Computed values

optB88-vdW//rev-vdW-DF2 run on the reaction SiH3CH3* → CH3* + SiH3* on Si-terminated C54-TiSi2(111) precovered with 10.3 Cl per nm², 1.36 nm² cell (remark: the same calculation in rev-vdW-DF2 missed its lab check on clean surfaces' barriers; the layer has a lower arrangement that the search missed; the barrier may be too high, as the path starts above the reactants' lowest state; the surface itself rearranges; counts from the reactant's rearranged layer; the top may be too high, as its layer is in a higher form than the reactant's; may include a further rebuilding of the surface) finished: transition-state energy relative to the gas-phase reactant = 2.70 eV
optB88-vdW//rev-vdW-DF2 run on the reaction HCOOH* → CHOH* + O* on Rh(111) precovered with 1.3 acac per nm², 1.57 nm² cell, acac: acetylacetonate (remark: the same calculation in rev-vdW-DF2 missed its lab check on clean surfaces' barriers; the barrier may be too high, as the path starts above the reactants' lowest state; any barrier to entering the layer is left out) finished: transition-state energy relative to the gas-phase reactant = 0.16 eV
RPBE//rev-vdW-DF2 run on the reaction Ru(EtCp)(dmpd)* → Ru(cyclo[C(CHCH3)CHCHCHCH])(dmpd)* + H* on Ru(0001) precovered with 7.5 CO per nm², 1.59 nm² cell, dmpd: 2,4-dimethylpentadienyl (remark: any barrier to entering the layer is left out) finished: transition-state energy relative to the gas-phase reactant = 2.58 eV
rev-vdW-DF2 run on the reaction Ni(CH2CHCH2)(Cp)* → Ni(CH2CHCH2)* + (Cp)* on Al/Ni-terminated NiAl(110) precovered with 12.8 Al per nm², 0.94 nm² cell (remark: this method missed its lab check on clean surfaces' barriers; the barrier may be far too high, as the path may not begin at the reactant's lowest pose; the saddle has no imaginary mode on a rigid slab; DFT didn't follow the whole path) finished: transition-state energy relative to the gas-phase reactant = -0.88 eV
r2SCAN+rVV10//rev-vdW-DF2 run on elementary step MoO2Cl2* → MoO2Cl* + Cl* on Al-covered Mo(321) with 5.4 preadsorbed Al atoms per nm², 1.11 nm² cell (remark: the same calculation in rev-vdW-DF2 missed its lab check on clean surfaces' barriers) finished: transition-state energy relative to the gas-phase reactant = -5.06 eV
rev-vdW-DF2 run on reaction RuCp2* → Ru(cyclo[CCHCHCHCH])(Cp)* + H* on Al-terminated RuAl(100) precovered with 16.1 H per nm², 1.61 nm² cell (remark: this method missed its lab check on clean surfaces' barriers; the barrier may be too high, as the path starts above the reactants' lowest state; the barrier may be too low, as DFT didn't follow the whole path; any barrier to entering the layer is left out) finished: transition-state energy relative to the gas-phase reactant = -0.84 eV
rev-vdW-DF2 run on reaction Ni(tmeda)Cl2* → NiCl2* + tmeda* on Ni/Si-terminated NiSi(111) precovered with 7.8 Ni per nm², 1.54 nm² cell, tmeda: tetramethylethylenediamine (remark: this method missed its lab check on clean surfaces' barriers; the path may rise further; only an estimate, as no saddle converged) finished: transition-state energy relative to the gas-phase reactant = -2.39 eV
RPBE//rev-vdW-DF2 run on dissociation of adsorbed AlH(CH3)2 into Al(CH3)2* and H* on Al-terminated Al3Ta(110) bearing 8.6 CH3 per nm², 1.4 nm² cell (remark: the layer has a lower arrangement that the search missed; the layer rearranges into a higher form than its reference, and a lower one may exist) finished: transition-state energy relative to the gas-phase reactant = 2.51 eV
rev-vdW-DF2 run on dissociation of adsorbed Si2Cl6 into SiCl2SiCl3* and Cl* on Si-terminated Mo3Si(110) bearing 3.0 PF3 per nm², 1.35 nm² cell (remark: this method missed its lab check on clean surfaces' barriers; the layer rearranges into a higher form than its reference, and a lower one may exist; any barrier to entering the layer is left out) finished: transition-state energy relative to the gas-phase reactant = -0.24 eV
r2SCAN+rVV10//rev-vdW-DF2 run on reaction Cu(P(CH3)3)(Cp)* → Cu(Cp)* + P(CH3)3* on Al-terminated θ-CuAl2(001) precovered with 15.9 Al per nm², 1.83 nm² cell (remark: the same calculation in rev-vdW-DF2 missed its lab check on clean surfaces' barriers) finished: transition-state energy relative to the gas-phase reactant = -1.54 eV, transition-state energy relative to that on the clean surface, both referenced to the gas phase = -0.15 eV
optB88-vdW//rev-vdW-DF2 run on reaction Ir(acac)(CO)2* → Ir(CH3C(O)CC(CH3)O)(CO)2* + H* on Ir(211) precovered with 7.7 CO per nm², 1.82 nm² cell, acac: acetylacetonate (remark: the same calculation in rev-vdW-DF2 missed its lab check on clean surfaces' barriers; the barrier may be far too high, as the path may not begin at the reactant's lowest pose) finished: transition-state energy relative to the gas-phase reactant = -1.19 eV, transition-state energy relative to that on the clean surface, both referenced to the gas phase = 1.93 eV
rev-vdW-DF2 run on reaction Co(iPr-dad)2* → Co(CH3CH(CH3)NCHCNCH(CH3)CH3)(iPr-dad)* + H* on Co/Si-terminated CoSi(100) precovered with 0.6 iPr-dad per nm², 1.56 nm² cell, iPr-dad: 1,4-diisopropyl-1,4-diazabutadiene (remark: this method missed its lab check on clean surfaces' barriers; any barrier to entering the layer is left out) finished: transition-state energy relative to the gas-phase reactant = -1.24 eV
optB88-vdW//rev-vdW-DF2 run on reaction Rh(CH2CHCH2)(CO)2* → Rh(CO)2* + CH2CHCH2* on Si-terminated MnP-type RhSi(011) (axes b < a < c) precovered with 7.6 Cl per nm², 1.58 nm² cell (remark: the same calculation in rev-vdW-DF2 missed its lab check on clean surfaces' barriers; the barrier may be too high, as the path starts above the reactants' lowest state; the layer rearranges into a higher form than its reference, and a lower one may exist) finished: transition-state energy relative to the gas-phase reactant = -0.47 eV, transition-state energy relative to that on the clean surface, both referenced to the gas phase = 2.21 eV
r2SCAN+rVV10//rev-vdW-DF2 run on the reaction AlH(CH3)2* → Al(CH3)2* + H* on Al/Rh-terminated RhAl(110) precovered with 7.9 CH3 per nm², 1.01 nm² cell (remark: the same calculation in rev-vdW-DF2 missed its lab check on clean surfaces' barriers; the surface itself rearranges; the layer rearranges into a higher form than its reference, and a lower one may exist; any barrier to entering the layer is left out) finished: transition-state energy relative to the gas-phase reactant = -0.58 eV
RPBE//rev-vdW-DF2 run on H loss from SiH4* to give SiH3* and H* on the Si-terminated (112) facet of tetragonal-phase WSi2 already carrying 8.0 Cl adatoms per nm², 1.24 nm² cell (remark: the layer has a lower arrangement that the search missed; the surface itself rearranges; counts from the reactant's rearranged layer; may include a further rebuilding of the surface) finished: transition-state energy relative to the gas-phase reactant = 2.42 eV, transition-state energy relative to that on the clean surface, both referenced to the gas phase = 1.72 eV
rev-vdW-DF2 run on the reaction Co(acac)2* → Co(acac)* + acac* on Al/Co-terminated CoAl(110), acac: acetylacetonate (remark: this method missed its lab check) finished: transition-state energy relative to the gas-phase reactant = -1.81 eV